First-principles data

lead monoxide (P212121) / r2SCAN / electron effective mass 0.63 m_0
Ca7H12Br2 (P-6) / r2SCAN / electron effective mass 3.40 m_0
CuGaI4 (I-4) / r2SCAN+rVV10 / electron effective mass 0.88 m_0
C6H4O2N2 (P-1) / r2SCAN+rVV10 / electron effective mass 3.30 m_0
Li2TlPuO6 (R3) / r2SCAN / electron effective mass 1.20 m_0
Sr6Ga2RuO12 (C2/m) / r2SCAN / electron effective mass 6.80 m_0
Ga2SeS2 (Cc) / r2SCAN / electron effective mass 0.26 m_0
HfTiSnO6 (P42nm) / r2SCAN / electron effective mass 1.40 m_0